Computed values

With HSE06 on r2SCAN+rVV10 geometries, we obtain for an unsupported 6-cation-layer Hf0.5Zr0.5O2 (100) slab cleaved from the antipolar Pbca phase (alternating Hf/Zr planes, NH replacing O at a coverage of 2 per 27 Å² per side, indexed to a 10.0 × 5.2 × 5.1 Å cell) (remark: not checked against measurements) a surface energy (mean of both faces, relative to the crystal and free NH3 and H2O at 0 K) of 2.8 J/m2, an energy relative to the bulk monoclinic (P21/c) phase and free NH3 and H2O at 0 K of 838.2 meV per cation, an energy of the crystal that it was cut from relative to the bulk monoclinic (P21/c) phase of 55.4 meV per cation and an energy change from the bare film (per O replaced by NH, taking up NH3 and giving off H2O, negative if favorable) of 0.823 eV.
Calculations on a free-standing (001) film of 6 cation layers cut from polar orthorhombic (Pca21) HfO2 (polar axis c, with 4 H2O taken up on each face and 1 × (H⁺ taken off on the positive face and H⁺ added on the negative face) per 26 Å² cell) with r2SCAN+rVV10 (remark: not checked against measurements) yield a surface energy (mean of both faces, relative to the crystal and free H2O at 0 K) of -1.1 J/m2, an energy relative to the bulk monoclinic (P21/c) phase and free H2O at 0 K of -248.8 meV per cation and an energy of the crystal that it was cut from relative to the bulk monoclinic (P21/c) phase of 44.8 meV per cation.
Calculations on an unsupported (010) nanosheet comprising 4 cationic layers of orthorhombic Pca21-ZrO2 (polar axis ∥ c, surface O-to-F exchange (2 F per O) at a coverage of 2 exchanged O per 27 Å² on each face) with PBEsol on r2SCAN+rVV10 geometries (remark: not checked against measurements; it may have no barrier to the lower form; only metastable) yield a surface energy (mean of both faces, relative to the crystal and free HF and H2O at 0 K) of -0.9 J/m2, an energy relative to the bulk monoclinic (P21/c) phase and free HF and H2O at 0 K of -334.3 meV per cation, an energy change from the bare film (per O replaced by 2 F, taking up HF and giving off H2O, negative if favorable) of -2.188 eV and a magnitude of the difference between its faces' vacuum levels of 1.63 eV.